Simulation summary

Compound & System & Method & Remark & Result \\
\hline
glassy SrTiO3 & reaction Ti-O + H2 → Ti-H + H-O of one molecule with one Ti-O bond, at a representative 1.74 Å Ti–O bond, attacked Ti coordinated by 5 O, leaving O by 1 Ti and 3 Sr at 111°, 127° and 142° to the bond & PBE0-D3(BJ) on r2SCAN+rVV10 geometries & barely checked against measurements; a learned potential made the glass; other bonds change too; probably about 0.2 eV too low, to judge by coupled cluster on molecules; the search is unsure in glasses with a metal; reducing the cations instead may be far more favourable; the attacked bond doesn't fully break & transition-state energy relative to the gas-phase molecule and pristine glass 1.55 eV \\
Si(111) capped by a monolayer of F, one on each topmost Si & etch step (*Si)SiF3 + Cl(g) → *Si• + SiClF3(g) (Cl• breaking the last Si-Si back bond; once the site has reacted with 2 F2), 1.15 nm² surface cell & rev-vdW-DF2//r2SCAN+rVV10 & r2SCAN+rVV10 missed its lab check on barriers; an adsorbed atom starts beneath the surface; semilocal DFT tends to lower or remove radicals' barriers; without the halogen atom's spin-orbit coupling & TS energy relative to separated reactants -0.12 eV \\
glassy Si4O5N2 & reaction Si-O + H2 → Si-H + H-O of one molecule with one Si-O bond, lowest value found among bonds of this type & r2SCAN on r2SCAN+rVV10 geometries & barely checked against measurements; a learned potential made the glass; probably about 0.2 eV too low, to judge by coupled cluster on molecules & transition-state energy relative to the gas-phase molecule and pristine glass 1.45 eV \\
glassy GeSe & reaction Ge-Ge + H2S → Ge-SH + H-Ge of one molecule with one Ge-Ge bond, one scissile bond of 2.6 Å chosen for a low-energy transition state, 2 Se and 1 Ge around the attacked Ge, 2 Se and 2 Ge around the leaving Ge at 103°, 110° and 127° to the scissile bond & r2SCAN on r2SCAN+rVV10 geometries & barely checked against measurements; a learned potential made the glass; other bonds change too; probably about 0.2 eV too low, to judge by coupled cluster on molecules; includes a lasting rearrangement of the glass & transition-state energy relative to the gas-phase molecule and pristine glass 1.22 eV \\
glassy ZrSiO4 & reaction Si-O + NH3 → Si-NH2 + H-O of one molecule with one Si-O bond, attack at the Si of one SiO4 unit, 1.64 Å bond taken as typical, leaving O shared by 2 Si with a bridging angle of 120° & PBE0-D3(BJ) on r2SCAN+rVV10 geometries & barely checked against measurements; a learned potential made the glass; other bonds change too; probably about 0.2 eV too low, to judge by coupled cluster on molecules; the search is unsure in glasses with a metal; the highest of 2 saddles & transition-state energy relative to the gas-phase molecule and pristine glass 2.00 eV \\
amorphous MgSiO3 & reaction Mg-O + NH3 → Mg-NH2 + H-O of one molecule with one Mg-O bond, mean over 3 typical bonds & PBE0-D3(BJ) on r2SCAN+rVV10 geometries & barely checked against measurements; a learned potential made the glass; probably about 0.2 eV too low, to judge by coupled cluster on molecules; the search is unsure in glasses with a metal; at some sites the attacked bond doesn't fully break; at some sites a higher saddle may lie on the way & transition-state energy relative to the gas-phase molecule and pristine glass 2.10 eV \\
amorphous GeS2 & reaction Ge-S + H2S → Ge-SH + H-S of one molecule with one Ge-S bond, lowest found in a search over such bonds & PBE0-D3(BJ) on r2SCAN+rVV10 geometries & barely checked against measurements; a learned potential made the glass; probably about 0.2 eV too low, to judge by coupled cluster on molecules; the attacked bond doesn't fully break & transition-state energy relative to the gas-phase molecule and pristine glass -0.35 eV \\
amorphous La2Si2O7 & reaction Si-O + NH3 → Si-NH2 + H-O of one molecule with one Si-O bond, at one 1.63 Å bond picked for a low transition state, with the attacked Si bonded to 4 O, and the leaving O to 1 Si and 2 La at angles of 100° and 130° to the bond & r2SCAN+rVV10 & barely checked against measurements; a learned potential made the glass; other bonds change too; probably about 0.2 eV too low, to judge by coupled cluster on molecules; the search is unsure in glasses with a metal; the highest of 3 saddles; includes a lasting rearrangement of the glass & transition-state energy relative to the gas-phase molecule and pristine glass 0.39 eV \\
a-SiO2 after densification & reaction Si-O + HCl → Si-Cl + H-O of one molecule with one Si-O bond, breaking one 1.64 Å bond, chosen for its low saddle-point energy, between an attacked Si with 4 O ligands and a leaving O linking 2 Si at an angle of 133° & rev-vdW-DF2 on r2SCAN+rVV10 geometries & barely checked against measurements; the glass is a bond-switching model; probably about 0.2 eV too low, to judge by coupled cluster on molecules; a higher saddle may lie on the way & transition-state energy relative to the gas-phase molecule and pristine glass 0.74 eV; activation barrier ΔE‡ referenced to the molecule's most stable precursor state at the bond 0.61 eV \\
amorphous Ta2O5 surface with an OH density of 4.7 nm⁻² & reaction O-H* + AlCl3 → O-AlCl2* + HCl (first ligand exchange), 1.27 nm² surface cell & rev-vdW-DF2//r2SCAN+rVV10 & r2SCAN+rVV10 missed its lab check on barriers; a higher saddle may lie on the way; one patch of a glass that a learned potential made & transition state energy with respect to the isolated reactants -1.47 eV; Ea,rev (from an intermediate) 0.57 eV \\
fluorinated bixbyite In2O3(111), with 3.4 F per nm² & ligand transfer F* + SnCl4 → Cl* + SnFCl3, which hands Cl to a top In atom (originally bonded to 3 O and 3 F), 1.78 nm² cell & ωB97M-V//r2SCAN+rVV10 & r2SCAN+rVV10 missed its lab check on barriers; a higher saddle may lie on the way; the barrier may be largely the molecule's release from another site & TS energy relative to separated reactants -0.61 eV; ETS − E_products(ads) 0.80 eV \\
glassy WO3 & reaction W-O + HF → W-F + H-O of one molecule with one W-O bond, lowest value found among bonds of this type & rev-vdW-DF2 on r2SCAN+rVV10 geometries & barely checked against measurements; a learned potential made the glass; its cells are open ones, with large voids; probably about 0.2 eV too low, to judge by coupled cluster on molecules; the search is unsure in glasses with a metal; the molecule may have easier ways to react; the attacked bond doesn't fully break; a higher saddle may lie on the way & transition-state energy relative to the gas-phase molecule and pristine glass -0.36 eV \\